DFT results

Task: estimate the r2SCAN result for Zr3CP (space group Cmcm).
Answer: lattice constant a 3.479 angstrom, length of lattice vector b 11.05 angstrom, c lattice constant 8.671 angstrom, crystallographic density D_x 6.309 g/cm³, mean nearest-neighbour distance 2.376 angstrom and closest atom–atom distance 2.285 angstrom

Task: estimate the PBEsol result for Nb_{S} in BaMgO₈S₂ (space group R3̄, No. 148) (1 of 8 replaced).
Answer: total spin magnetic moment of the cell 1 Bohr magnetons and largest atomic spin magnetic moment 0.174 Bohr magnetons